- In₂Ga₂Te₃S (space group Cmmm): HSE06 calculated band gap 0.29 eV
- Ge₆PbTe₈ (space group R-3): r2SCAN+rVV10 calculated band gap 0.00 eV
- SnGe₂C₃Si₂ (space group P1), ε_biax = +2.4% in the (001) plane, all other strains zero: HSE06 calculated band gap 0.56 eV
- Os₄Ni₅ (space group I4/mmm): r2SCAN+rVV10 calculated band gap 0.00 eV
- La4PdAg3 (space group Pmm2), +0.75% biaxial strain in the (001) plane: HISS+SOC calculated band gap 0.00 eV
- Ti₄C₂SnPb (space group P2/m): r2SCAN+SOC calculated band gap 0.00 eV
- Zr₃W₂ (space group I4/mmm), ε_[001] = -1.6%, uniaxial: r2SCAN+SOC calculated band gap 0.00 eV
- C₈H₅ClN₄ (space group P-1), under biaxial strain of +0.5% in the (001) plane: HSE06+D3(BJ) calculated band gap 3.96 eV